Simulation summary

At the r²SCAN+rVV10 level, the C8H9CoNO6 (010) surface (space group P-1) (H termination above H, O and H) shows a surface energy σ of 0.2 J/m^2.

According to r²SCAN+rVV10, the CuSeO4·5H2O (001) surface (space group P-1) (a half-occupied layer of Cu termination above O) has a surface energy σ of 0.4 J/m^2.

According to DFT (r2SCAN), the VCdNaO4 (110) surface (space group Cmcm) (O termination above V, Na and 2 O) has a surface energy σ of 0.9 J/m^2.

According to DFT (r2SCAN), the CuTi2O10P2 (10-2) surface (space group P2_1/c) (O termination above Ti) has a surface energy σ of 0.8 J/m^2.

According to DFT (r2SCAN), the fcc lanthanum metal (110) surface (a half-occupied layer of La termination above La) has a surface energy σ of 0.8 J/m^2.

According to DFT (r2SCAN), the rutile niobium(IV) oxide (110) surface (O termination above Nb2O2) has a surface energy σ of 1.1 J/m^2.

At the DFT (r2SCAN) level, the CuMgAs (101) surface (space group P4/nmm) (Mg termination above Cu) shows a surface energy σ of 0.8 J/m^2.

At the DFT (r2SCAN) level, the PbCuHo (10-10) surface (space group P6_3mc) (a half-occupied layer of Ho termination above CuPb) shows a surface energy σ of 1.4 J/m^2.

According to r²SCAN+rVV10, the (01-11) surface of hexagonal Sb2Te (space group P-3m1) (ending in half a plane of Te over Sb) has a surface energy σ of 0.5 J/m^2.

At the DFT (r2SCAN) level, the (010) surface of NaNd2OsO6 (space group P21/c) (ending in O over O) shows a surface energy σ of 1.4 J/m^2.

At the DFT (r2SCAN) level, the (101) surface of Pd8Al21 (space group I41/a) (ending in Al over PdAl3) shows a surface energy σ of 1.4 J/m^2.

At the DFT (r2SCAN) level, the Ir3MnLa2 (0001) surface (space group R-3m) (a half-occupied layer of Mn termination above La) shows a surface energy σ of 1.5 J/m^2.

According to DFT (r2SCAN), a (11-20) slab of KIrF6 (potassium hexafluoroiridate(V)) (space group R-3) (F termination above F, F and KIr) has a surface energy σ of 0.1 J/m^2.

At the DFT (r2SCAN) level, the CoCu2Sr2O2S2 (001) surface (space group I4/mmm) (a half-occupied layer of Cu termination above S) shows a surface energy σ of 0.8 J/m^2.

At the DFT (r2SCAN) level, the (001) surface of Ca4Nb2O9 (space group P21/c) (ending in half a plane of O over CaO) shows a surface energy σ of 1.4 J/m^2.

According to DFT (r2SCAN), the La2N2Se (001) surface (space group C2/c) (N termination above La) has a surface energy σ of 0.9 J/m^2.

According to DFT (r2SCAN), the AlY2 (101) surface (space group Pnma) (Y termination above Al and 2 Y) has a surface energy σ of 1.2 J/m^2.

At the DFT (r2SCAN) level, the Ba2LaC3O9F (100) surface (space group P2_1/m) (2 O termination above O) shows a surface energy σ of 0.4 J/m^2.

According to r²SCAN+rVV10, the (0001) surface of BaAuP (space group P63/mmc) (ending in half a plane of AuP over Ba) has a surface energy σ of 1.2 J/m^2.

At the DFT (r2SCAN) level, the V2Nb2BaO11 (0001) surface (space group R-3m) (a half-occupied layer of Ba termination above O) shows a surface energy σ of 0.5 J/m^2.

According to DFT (r2SCAN), the Pt3Hf2 (001) surface (space group I4/mmm) (a half-occupied layer of Pt termination above Hf) has a surface energy σ of 2.0 J/m^2.

According to DFT (r2SCAN), the FeMnGe (100) surface (space group Pmmn) (FeMnGe termination above FeMnGe) has a surface energy σ of 1.5 J/m^2.

According to DFT (r2SCAN), the (100) surface of Sc3P (space group Pnma) (ending in Sc over P) has a surface energy σ of 1.6 J/m^2.

At the DFT (r2SCAN) level, the (101) surface of Y3SeO7 (space group C2221) (ending in Y (out of Y2Se) over YSe (out of Y2Se), Y, O, O and O) shows a surface energy σ of 1.3 J/m^2.

According to DFT (r2SCAN), the Ni2ThSi2 (101) surface (space group I4/mmm) (a half-occupied layer of Th termination above Ni) has a surface energy σ of 1.9 J/m^2.

At the r²SCAN+rVV10 level, the (010) surface of CdZn2Se3 (space group Cc) (ending in CdZnSe over Se) shows a surface energy σ of 0.5 J/m^2.

According to r²SCAN+U, the (100) surface of AlVO3 (space group P-1) (ending in O over O and AlV) has a surface energy σ of 1.5 J/m^2.

At the DFT (r2SCAN) level, the In2PdLa (010) surface (space group Cmcm) (La termination above 2 In) shows a surface energy σ of 0.8 J/m^2.

According to DFT (r2SCAN), the Sc5AsSe4 (011) surface (space group Immm) (a half-occupied layer of Sc termination above Se, Sc, Se, Sc and As) has a surface energy σ of 0.8 J/m^2.

According to DFT (r2SCAN), the (10-1) surface of Pr(HF)(BF4)2F (space group P21/m) (ending in F (out of 4 F) over F (out of F2B), H, FB (out of F2B), 3 F (out of 4 F) and FB) has a surface energy σ of 0.4 J/m^2.

At the DFT (r2SCAN) level, the (011) surface of Fe2CoAl (space group Immm) (ending in half a plane of Al over Fe) shows a surface energy σ of 2.5 J/m^2.

According to DFT (r2SCAN), the SnPtO4 (100) surface (space group I4_1md) (O termination above PtSnO2) has a surface energy σ of 1.5 J/m^2.